Computed values

Task: estimate the a mean-field microkinetic model on RPBE//rev-vdW-DF2 (worse than guessing on published processes) result for thermal ALD of Mo on Mo(110) using CpMo(CO)2(NO) followed by N2O (doses: 10 Pa for 2 s then 100 Pa for 10 s, with 5 s purges) (remark: this model missed its lab check; the model has no sink for the precursor's carbon, so any that stays limits growth; saturation is unsure, as dense layers rebuild the surface; self-limited growth, with solid Mo4O11 favoured).
Answer: net Mo GPC at 400 °C 2.2 atoms/nm²